Computed values

When CsKNa$_{2}$Te$_{2}$ in No. 99 (-1.2% biaxial strain in the (110) plane) is calculated with HSE06, the strain normal to the (110) plane is 0.891 %. We ran r2SCAN on Ruddlesden-Popper Sr$_{2}$TiO$_{4}$ in No. 139 (+0.5% biaxial strain in the (110) plane) and found that its strain normal to the (110) plane is -0.314 %. We ran r2SCAN on β-PbO$_{2}$ in No. 136 (+1.5% biaxial strain in the (110) plane) and found that its strain normal to the (110) plane is -0.608 %. We ran r2SCAN on TaRu5Si4 in P4/mmm (+0.75% biaxial strain in the (110) plane) and found that its strain normal to the (110) plane is -0.771 %. We ran r2SCAN on InAl$_{2}$P$_{2}$As in No. 119 (-1.5% biaxial strain in the (110) plane) and found that its strain normal to the (110) plane is 1.479 %. We ran r2SCAN on Rh$_{2}$ZnIn in No. 123 (-2% biaxial strain in the (110) plane) and found that its strain normal to the (110) plane is 1.615 %. When VIr$_{2}$Rh in No. 123 (+1% biaxial strain in the (110) plane) is calculated with r2SCAN, the strain normal to the (110) plane is -0.507 %. We ran r2SCAN on Al$_{5}$P$_{2}$As$_{3}$ in No. 119 (+1% biaxial strain in the (110) plane) and found that its strain normal to the (110) plane is -0.968 %. When B$_{3}$N$_{2}$P in No. 119 (+1.5% biaxial strain in the (110) plane) is calculated with r2SCAN, the strain normal to the (110) plane is -0.649 %. When AuCuIn$_{4}$ in No. 123 (-0.5% biaxial strain in the (110) plane) is calculated with r2SCAN, the strain normal to the (110) plane is 0.659 %. We ran r2SCAN on stannite Cu2HgGeS4 in I-42m (-0.5% biaxial strain in the (110) plane) and found that its strain normal to the (110) plane is 0.402 %. We ran r2SCAN on HfSnO$_{4}$ in No. 119 (+0.8% biaxial strain in the (110) plane) and found that its strain normal to the (110) plane is -0.978 %. When Al$_{4}$NP$_{2}$Sb in No. 115 (+1.6% biaxial strain in the (110) plane) is calculated with HSE06, the strain normal to the (110) plane is -1.300 %. When Mn2CoAl in F-43m (-3% biaxial strain in the (110) plane) is calculated with r2SCAN, the strain normal to the (110) plane is 1.966 %. When Y2PdAg in P4/mmm (-1% biaxial strain in the (110) plane) is calculated with r2SCAN, the strain normal to the (110) plane is 1.032 %. When Ti$_{5}$MoCo$_{4}$ in No. 123 (+1.5% biaxial strain in the (110) plane) is calculated with r2SCAN, the strain normal to the (110) plane is -1.575 %. We ran r2SCAN on ZrTiCo$_{2}$Cu$_{2}$In$_{2}$ in No. 115 (+1.6% biaxial strain in the (110) plane) and found that its strain normal to the (110) plane is -1.844 %. We ran PBEsol on SrPb$_{2}$Bi in No. 123 (+0.8% biaxial strain in the (110) plane) and found that its strain normal to the (110) plane is -0.512 %. We ran r2SCAN on chalcopyrite-type ZnGeP$_{2}$ (+1% biaxial strain in the (110) plane) and found that its strain normal to the (110) plane is -0.492 %. When B$_{2}$NP in No. 115 (+2.4% biaxial strain in the (110) plane) is calculated with r2SCAN, the strain normal to the (110) plane is -1.012 %. We ran r2SCAN on Ta$_{2}$Pb in No. 139 (-1.2% biaxial strain in the (110) plane) and found that its strain normal to the (110) plane is 0.806 %. We ran r2SCAN on ZnO in No. 108 (-4.5% biaxial strain in the (110) plane) and found that its strain normal to the (110) plane is 4.055 %. We ran r2SCAN on SrMgZnGa2 in I-4m2 (+1.5% biaxial strain in the (110) plane) and found that its strain normal to the (110) plane is -0.885 %. We ran r2SCAN on rutile-type IrO$_{2}$ (-3.6% biaxial strain in the (110) plane) and found that its strain normal to the (110) plane is 2.188 %. We ran r2SCAN on Mg$_{6}$ZnO$_{7}$ in No. 139 (+2.4% biaxial strain in the (110) plane) and found that its strain normal to the (110) plane is -1.536 %. We ran r2SCAN on ZrSiO4 in I41/amd (+1% biaxial strain in the (110) plane) and found that its strain normal to the (110) plane is -1.187 %. We ran r2SCAN on Co2ZrGe2 in I4/mmm (-0.8% biaxial strain in the (110) plane) and found that its strain normal to the (110) plane is 0.566 %. We ran HSE06 on In$_{2}$Al$_{2}$PAs$_{3}$ in No. 115 (-1% biaxial strain in the (110) plane) and found that its strain normal to the (110) plane is 0.995 %. When Ta3Nb4 in I4/mmm (+1.5% biaxial strain in the (110) plane) is calculated with r2SCAN, the strain normal to the (110) plane is -2.156 %. We ran r2SCAN on α-NbPd$_{3}$ (-1% biaxial strain in the (110) plane) and found that its strain normal to the (110) plane is 0.851 %. When C11b Ti$_{2}$Pd (-1.5% biaxial strain in the (110) plane) is calculated with r2SCAN, the strain normal to the (110) plane is 1.376 %. We ran r2SCAN on K2CdSnS4 in I-42m (+1% biaxial strain in the (110) plane) and found that its strain normal to the (110) plane is -0.667 %.